First-principles data

YGa6Al5 (Cmmm, no. 65) | r2SCAN | interband part of Im ε(ω) at a photon energy of 0.5 eV 218 | interband part of Im ε(ω) at a photon energy of 0.75 eV 120 | interband part of Im ε(ω) at a photon energy of 1 eV 87 | interband part of Im ε(ω) at a photon energy of 1.25 eV 74 | interband part of Im ε(ω) at a photon energy of 1.5 eV 54 | interband part of Im ε(ω) at a photon energy of 2 eV 34
CoGaGe2 (Cmcm) | r2SCAN | interband part of Im ε(ω) at a photon energy of 0.5 eV 28 | interband part of Im ε(ω) at a photon energy of 0.75 eV 27 | interband part of Im ε(ω) at a photon energy of 1 eV 30 | interband part of Im ε(ω) at a photon energy of 1.25 eV 35 | interband part of Im ε(ω) at a photon energy of 1.5 eV 37 | interband part of Im ε(ω) at a photon energy of 2 eV 29
CrMn2 (P-3m1, no. 164) | r2SCAN | interband part of Im ε(ω) at a photon energy of 0.5 eV 105 | interband part of Im ε(ω) at a photon energy of 0.75 eV 37 | interband part of Im ε(ω) at a photon energy of 1 eV 20 | interband part of Im ε(ω) at a photon energy of 1.25 eV 11 | interband part of Im ε(ω) at a photon energy of 1.5 eV 7.9 | interband part of Im ε(ω) at a photon energy of 2 eV 5.2
Ti3GaCN (P-3m1, no. 164) | r2SCAN | interband part of Im ε(ω) at a photon energy of 3 eV 12 | interband part of Im ε(ω) at a photon energy of 5 eV 11
ScIr2Al (P4/mmm, no. 123) | r2SCAN | interband part of Im ε(ω) at a photon energy of 0.5 eV 47 | interband part of Im ε(ω) at a photon energy of 0.75 eV 44 | interband part of Im ε(ω) at a photon energy of 1 eV 44 | interband part of Im ε(ω) at a photon energy of 1.25 eV 34 | interband part of Im ε(ω) at a photon energy of 1.5 eV 26 | interband part of Im ε(ω) at a photon energy of 2 eV 16
MgZn3 (Pmmn, no. 59) | r2SCAN | interband part of Im ε(ω) at a photon energy of 3 eV 11 | interband part of Im ε(ω) at a photon energy of 5 eV 1.9
AgAu6 (P4/mmm, no. 123) | r2SCAN | interband part of Im ε(ω) at a photon energy of 3 eV 7.9 | interband part of Im ε(ω) at a photon energy of 5 eV 4.8
FrTlH (R-3m, no. 166) | r2SCAN+rVV10 | interband part of Im ε(ω) at a photon energy of 3 eV 4.3 | interband part of Im ε(ω) at a photon energy of 5 eV 4.0
ZrPd9Au2 (P4/mmm, no. 123) | r2SCAN | interband part of Im ε(ω) at a photon energy of 0.5 eV 91 | interband part of Im ε(ω) at a photon energy of 0.75 eV 64 | interband part of Im ε(ω) at a photon energy of 1 eV 52 | interband part of Im ε(ω) at a photon energy of 1.25 eV 35 | interband part of Im ε(ω) at a photon energy of 1.5 eV 27 | interband part of Im ε(ω) at a photon energy of 2 eV 19
Nb6CrRh (I4/mmm, no. 139) | r2SCAN | interband part of Im ε(ω) at a photon energy of 0.5 eV 110 | interband part of Im ε(ω) at a photon energy of 0.75 eV 83 | interband part of Im ε(ω) at a photon energy of 1 eV 66 | interband part of Im ε(ω) at a photon energy of 1.25 eV 50 | interband part of Im ε(ω) at a photon energy of 1.5 eV 42 | interband part of Im ε(ω) at a photon energy of 2 eV 26
Ca3N4 (C2/m, no. 12) | r2SCAN | interband part of Im ε(ω) at a photon energy of 0.5 eV 30 | interband part of Im ε(ω) at a photon energy of 0.75 eV 24 | interband part of Im ε(ω) at a photon energy of 1 eV 20 | interband part of Im ε(ω) at a photon energy of 1.25 eV 15 | interband part of Im ε(ω) at a photon energy of 1.5 eV 9.4 | interband part of Im ε(ω) at a photon energy of 2 eV 2.0
Sc2MgNi2 (P4/mbm) | r2SCAN | interband part of Im ε(ω) at a photon energy of 3 eV 11 | interband part of Im ε(ω) at a photon energy of 5 eV 5.6
W6AlSi (Pm-3, no. 200) | r2SCAN | interband part of Im ε(ω) at a photon energy of 3 eV 22 | interband part of Im ε(ω) at a photon energy of 5 eV 16
LaPd2SiP (I4mm, no. 107) | r2SCAN | interband part of Im ε(ω) at a photon energy of 3 eV 10 | interband part of Im ε(ω) at a photon energy of 5 eV 8.4
HoNiC2 (Amm2, no. 38) | r2SCAN | interband part of Im ε(ω) at a photon energy of 0.5 eV 3.8 | interband part of Im ε(ω) at a photon energy of 0.75 eV 5.1 | interband part of Im ε(ω) at a photon energy of 1 eV 5.4 | interband part of Im ε(ω) at a photon energy of 1.25 eV 6.6 | interband part of Im ε(ω) at a photon energy of 1.5 eV 9.7 | interband part of Im ε(ω) at a photon energy of 2 eV 16
MnPdCu2 (P4/mmm, no. 123) | r2SCAN | interband part of Im ε(ω) at a photon energy of 3 eV 12 | interband part of Im ε(ω) at a photon energy of 5 eV 5.6